DFT results

## GaAs, complex of an As antisite on the Ga site and a B-for-Ga substitution, charge +1, spin 1/2, about Cs symmetry, nucleus: As with 4 As at 2.49 to 2.65 Å, part of the defect, 2.65 Å from the atom with the most spin
DFT-HSE06 results
quadrupole coupling constant e²qQ/h of ⁷⁵As: -19.3 MHz
η_Q: 0.10
net spin within the atom's Voronoi cell: 0.059 electrons
s-orbital spin population in the atom's PAW sphere: 0.099 electrons
p-orbital spin population in the atom's PAW sphere: -0.028 electrons
atomic d spin population ρ_d (PAW sphere): 0.002 electrons

## tetragonal GeO2, complex of an As-for-Ge substitution and a H interstitial defect, charge +1, spin 1/2, about C1 symmetry, nucleus: As with 6 O at 1.80 to 2.21 Å, part of the defect and with the most spin
DFT-HSE06 results
remark: this charge is never the stable one
quadrupole coupling constant e²qQ/h of ⁷⁵As: -49.2 MHz
η_Q: 0.49
net spin within the atom's Voronoi cell: 0.318 electrons
s-orbital spin population in the atom's PAW sphere: 0.300 electrons
p-orbital spin population in the atom's PAW sphere: 0.030 electrons
atomic d spin population ρ_d (PAW sphere): -0.002 electrons